## tetragonal SnO2 (P42/mnm) with 4.17% of the Sn atoms replaced by V (1.1×10²¹ cm⁻³), neutral dopants in a periodic supercell, undoped r2SCAN lattice parameters, without SOC
DFT (r2SCAN) results
remark: not checked against measurements
mean energy of the third-lowest minority-spin V d level in the conduction band (above the valence band edge): 4.92 eV
bottom of the third-lowest minority-spin V d level in the conduction band (above the valence band edge): 4.45 eV
top of the third-lowest minority-spin V d level in the conduction band (above the valence band edge): 5.39 eV
filling of the third-lowest minority-spin V d level in the conduction band: 0.0 %
share on V of the third-lowest minority-spin V d level in the conduction band: 42 %